DFT results

Crystal & Space group & System & Method & Remark & Result \\
\hline
non-crystalline Si₄O₅N₂ & - & one Ne atom, at one cell's lowest site, centred 2.85 Å from the nearest atom of the undisturbed glass, closest contact Ne to O 2.87 Å & r2SCAN on r2SCAN+rVV10 geometries & not checked against measurements; a learned potential made the glass & gas insertion energy E_ins (w.r.t. the free gas, negative for binding) -0.05 eV \\
monoclinic ZrO₂ & - & C in an interstitial position, charge +3, spin 1/2, about C1 symmetry, nucleus: Zr with 7 O at 2.03 to 2.25 Å and 1 C at 2.65 Å, 2.65 Å from the atom with the most spin & r2SCAN on HSE06 geometries & this charge is never the stable one; the isotropic part is numerically unsure by about 3 MHz; the isotropic part lacks core polarization; in a test radical the isotropic part was over 25% off the all-electron value & a_iso(⁹¹Zr) -8.46 MHz \\
clean (101̄0) surface of wurtzite ZnO & - & surface O atom (bonded to 3 Zn, and to Hf of the adsorbate; 1.1 Å below the adsorbate-free surface's top heavy atom; one of 2 alike) beside the adsorbed product of the step Hf(NMe2)3* → Hf(NMe2)2* + NMe2* (earlier: Hf(NMe2)4 dissociates at its bond to NMe2), coverage 0.75 per nm² & r2SCAN on r2SCAN+rVV10 geometries & the product may have lower forms & net Bader charge of the oxygen atom in the ground state -1.30 e; Q_Bader of O (final state, incl. core-hole charge) -0.81 e \\
CH₃CH₂CH₃(ads) → CH₃CH₂CH₂(ads) + H(ads) on the Mo(110) surface & - & - & RPBE//rev-vdW-DF2 & not checked against measurements & reaction energy with each species adsorbed separately -0.35 eV \\
reaction TiCl2* + H* → TiCl* + HCl* on Si/Ti-terminated C54-TiSi2(131) (axes a < b < c) & - & - & harmonic transition-state theory on optB88-vdW//rev-vdW-DF2 & the same calculation in rev-vdW-DF2 missed its lab check on barriers; freeing the products takes more than this barrier; the saddle is mainly another motion than the bond's breaking; a reactant or product has no intact minimum & log10 of the forward rate constant in s⁻¹ at 200 °C, per site at unit coverages -17.9; log10 of the forward rate constant in s⁻¹ at 300 °C, per site at unit coverages -12.3; log10 of the forward rate constant in s⁻¹ at 400 °C, per site at unit coverages -8.3 \\
TaF₅(ads) on Si₀.₅Ge₀.₅(100)-(2×1)-H, with two H per dimer, one on each atom & - & coverage 0.82 per nm², intact & ωB97M-V//r2SCAN+rVV10 & not checked against measurements; one random arrangement of the alloy; counts from the monomer, though the vapour can be largely dimers & ΔE_ads (negative means binding) -0.64 eV \\
4H-SiC & P63mc & Cl on C's site next to a vacancy of Si, 4H polytype, charge 0, spin 1/2, on the hexagonal site of C and the quasi-cubic site of Si, about C1 symmetry, nucleus: Si with 4 C at 1.84 to 1.90 Å, 1.84 Å from the atom with the most spin, the higher in isotropic coupling's size of 2 such & r2SCAN on HSE06 geometries & the isotropic part lacks core polarization & isotropic ²⁹Si hyperfine parameter A_iso 27.7 MHz; anisotropic part b of the silicon-29 hyperfine interaction (where A∥ = a + 2b) 0.40 MHz \\
amorphous In-Ga-Zn oxide (In:Ga:Zn = 1:1:4) & - & O atom (bonded to 1 In and 3 Zn; 3.23 Å from the defect) at interstitial H (charge +1; as a hydroxyl; nearest metals Zn at 2.3 Å, Ga at 2.5 Å, Zn at 2.5 Å, In at 2.6 Å and Zn at 2.9 Å) & r2SCAN & not checked against measurements; a learned potential made the glass; includes a lasting rearrangement of the glass; without the cell's charged background, about 0.2 eV higher per unit of positive charge; with the core hole its sign may differ & initial-state O 1s core-level shift (CLS) from the mean O binding energy in the defect-free film 0.00 eV; initial-state O 1s core-level binding energy shift relative to the same atom in the defect-free structure 0.39 eV \\
gas-phase reaction MoCl2(OH)3 → MoCl(OH)3 + Cl & - & - & a collision-limit estimate on r2SCAN-D4//PBE0-D3(BJ) & not checked against measurements & maximum possible log10 k∞ at 200 °C, k∞ in s⁻¹ -15.3; maximum possible log10 k∞ at 300 °C, k∞ in s⁻¹ -9.7; maximum possible log10 k∞ at 400 °C, k∞ in s⁻¹ -5.8 \\
ligand exchange [Au(H₂O)₂]⁺ + C₂H₇NO → [Au(C₂H₇NO)(H₂O)]⁺ + H₂O in water & - & ligand, in any protonation state: ethanolamine & r2SCAN-D4/SMD//B3LYP-D4 with no outer waters & the same calculation in ωB97M-V/SMD missed its lab check; the method's mean absolute error on like measurements is 8.8 log units & log10 of the stability constant at 25 °C 15.5 \\
amorphous In-Ga-Zn-O (In:Ga:Zn = 2:1:2) & - & O atom (neighbours Ga at 1.84 Å (which has 4 O), Ga at 1.90 Å (5 O), Zn at 1.96 Å (5 O)), defect-free, quenched sample 3, 1 eV broadening, energy scale calibrated to ZnO's measured peak & r2SCAN with half a core hole & not checked against measurements; a learned potential made the glass & peak absorption cross section at the oxygen K edge (1st peak out of 3) 1.31 Mb; σ_abs at O K-edge peak 2 of 3 0.70 Mb; O K-edge XAS peak height (absolute cross section, 3rd of 3 peaks) 0.53 Mb \\
Mo self-diffusion along the coincidence interface of Mo(110) with Ru(0001) & - & matched at 15:16 surface cells, rotated by 24.7°, Ru strained by 3% and 0.9% & RPBE & the same calculation in r2SCAN missed its lab check; an idealized interface; metastable, as the host can rebuild around the defect; may depend on the cell's width & Em^SIA along [1̄11] for Mo 1.49 eV; Em^SIA along [11̄2] for Mo 1.49 eV \\